an unsupported (001) nanosheet comprising 6 cationic layers of orthorhombic Pca21-Hf<sub>0.5</sub>Zr<sub>0.5</sub>O<sub>2</sub> (polar axis c, Hf and Zr in alternating planes, 1×2 cell, with 2 OH⁻ on the positive face and 2 H⁺ on the negative face, doped with 1 Be for Hf and 1 O vacancy per 53 Å² cell, dopants in the middle layers) was studied in LDA on r2SCAN+rVV10 geometries (remark: not checked against measurements; the doped film is only metastable; includes a rearrangement of a face), where its solution energy (taking up wurtzite BeO and giving off monoclinic HfO2) equals 2.166 eV per Be.